Simulation summary

| compound | symmetry | functional | Ziman resistivity ρe-ph at T = 77 K (r²SCAN plus SOC correction, if any) [μΩ cm] |
|---|---|---|---|
| TiSb2 | I4/mcm | the Boltzmann equation for a metal (r2SCAN, scaled by Ziman's formula, with PBEsol's spin-orbit correction) | 8.88 |
| HfVSi | P4/nmm, tetragonal | the Boltzmann equation for a metal (r2SCAN, scaled by Ziman's formula, with PBEsol's spin-orbit correction) | 1.54 |